Simulation summary

1. SbAsSe$_{3}$ (P2$_{1}$/m), free carriers (electrons): HSE06 with spin–orbit coupling highest power factor over relaxation time (with a coefficient of at least 100 microvolt per K, 300 K) 3.4 ×10¹⁰ W/(m K² s)
2. BiS2 (C2/m), holes: HSE06 with spin–orbit coupling highest power factor over relaxation time (300 K) 33 ×10¹⁰ W/(m K² s), highest power factor over relaxation time (600 K) 67 ×10¹⁰ W/(m K² s), highest power factor over relaxation time (900 K) 89 ×10¹⁰ W/(m K² s)
3. CaTa2O6 (C2/m), holes: r2SCAN with spin–orbit coupling highest power factor over relaxation time (300 K) 16 ×10¹⁰ W/(m K² s), highest power factor over relaxation time (600 K) 35 ×10¹⁰ W/(m K² s), highest power factor over relaxation time (900 K) 40 ×10¹⁰ W/(m K² s)
4. CsTmS$_{2}$ (R-3m), hole carriers: HSE06 highest power factor over relaxation time (300 K) 11 ×10¹⁰ W/(m K² s), highest power factor over relaxation time (600 K) 32 ×10¹⁰ W/(m K² s), highest power factor over relaxation time (900 K) 57 ×10¹⁰ W/(m K² s)
5. Cu2BeSnSe4 (I-4), electrons: HSE06 with spin–orbit coupling highest power factor over relaxation time (300 K) 4.9 ×10¹⁰ W/(m K² s), highest power factor over relaxation time (600 K) 15 ×10¹⁰ W/(m K² s), highest power factor over relaxation time (900 K) 26 ×10¹⁰ W/(m K² s)
6. BaSrInNbO$_{6}$ (F-43m), hole carriers: r2SCAN with spin–orbit coupling highest power factor over relaxation time (300 K) 35 ×10¹⁰ W/(m K² s), highest power factor over relaxation time (600 K) 63 ×10¹⁰ W/(m K² s), highest power factor over relaxation time (900 K) 77 ×10¹⁰ W/(m K² s)
7. Ag$_{5}$VO$_{4}$F$_{2}$ (Amm2), hole carriers: HSE06 with spin–orbit coupling highest power factor over relaxation time (300 K) 14 ×10¹⁰ W/(m K² s), highest power factor over relaxation time (600 K) 27 ×10¹⁰ W/(m K² s), highest power factor over relaxation time (900 K) 37 ×10¹⁰ W/(m K² s)
8. chalcopyrite In$_{0.5}$Ga$_{0.5}$Sb, free carriers (electrons): r2SCAN with spin–orbit coupling (remark: The undoped crystal's own electrons and holes change the coefficient by 10 μV/K or more up to 10¹⁸ per cm³ at 600 K and up to 10¹⁹ at 900 K, and the second set's often at heavier doping and lower temperature too. Those values hang on the gap, and on giving electrons and holes the same relaxation time. r2SCAN usually makes a gap too narrow. HSE06 gives these bands a gap of 0.39 eV) highest power factor over relaxation time (300 K) 8.6 ×10¹⁰ W/(m K² s), highest power factor over relaxation time (600 K) 29 ×10¹⁰ W/(m K² s), highest power factor over relaxation time (900 K) 54 ×10¹⁰ W/(m K² s)
9. Ba2La(CO3)3F (P21/m), electrons: r2SCAN with spin–orbit coupling (remark: The electrons are so heavy that they may hop rather than move in bands, which the calculation assumes) highest power factor over relaxation time (300 K) 0.65 ×10¹⁰ W/(m K² s), highest power factor over relaxation time (600 K) 0.45 ×10¹⁰ W/(m K² s), highest power factor over relaxation time (900 K) 0.39 ×10¹⁰ W/(m K² s)
10. Zn2GeSiN4 (I-4), electrons: r2SCAN with spin–orbit coupling highest power factor over relaxation time (300 K) 2.1 ×10¹⁰ W/(m K² s), highest power factor over relaxation time (600 K) 5.8 ×10¹⁰ W/(m K² s), highest power factor over relaxation time (900 K) 10 ×10¹⁰ W/(m K² s)
11. Ca$_{2}$NbO$_{3}$N (Cmc2$_{1}$), hole carriers: HSE06 with spin–orbit coupling highest power factor over relaxation time (300 K) 21 ×10¹⁰ W/(m K² s), highest power factor over relaxation time (600 K) 32 ×10¹⁰ W/(m K² s), highest power factor over relaxation time (900 K) 34 ×10¹⁰ W/(m K² s)
12. LaYZn₂As₂O₂ (P4mm), valence-band holes: HSE06 with spin–orbit coupling highest power factor over relaxation time (with a coefficient of at least 100 microvolt per K, 300 K) 14 ×10¹⁰ W/(m K² s)
13. SiS2-type BeI$_{2}$, hole carriers: HSE06 with spin–orbit coupling highest power factor over relaxation time (300 K) 7.4 ×10¹⁰ W/(m K² s), highest power factor over relaxation time (600 K) 19 ×10¹⁰ W/(m K² s), highest power factor over relaxation time (900 K) 27 ×10¹⁰ W/(m K² s)
14. CoSbS (Pbca), electrons: r2SCAN with spin–orbit coupling (remark: The undoped crystal's own electrons and holes change the coefficient by 10 μV/K or more up to 10¹⁸ per cm³ at 600 K and up to 10²⁰ at 900 K, and the second set's often at heavier doping and lower temperature too. Those values hang on the gap, and on giving electrons and holes the same relaxation time. r2SCAN usually makes a gap too narrow. HSE06 gives these bands a gap of 1.32 eV) highest power factor over relaxation time (300 K) 15 ×10¹⁰ W/(m K² s), highest power factor over relaxation time (600 K) 40 ×10¹⁰ W/(m K² s), highest power factor over relaxation time (900 K) 56 ×10¹⁰ W/(m K² s)
15. Pb$_{2}$B$_{2}$O$_{5}$ (P1), free carriers (electrons): r2SCAN with spin–orbit coupling highest power factor over relaxation time (300 K) 6.0 ×10¹⁰ W/(m K² s), highest power factor over relaxation time (600 K) 14 ×10¹⁰ W/(m K² s), highest power factor over relaxation time (900 K) 19 ×10¹⁰ W/(m K² s)
16. anti-CdCl2-type Cs$_{2}$O, hole carriers: HSE06 with spin–orbit coupling highest power factor over relaxation time (300 K) 18 ×10¹⁰ W/(m K² s), highest power factor over relaxation time (600 K) 30 ×10¹⁰ W/(m K² s), highest power factor over relaxation time (900 K) 34 ×10¹⁰ W/(m K² s)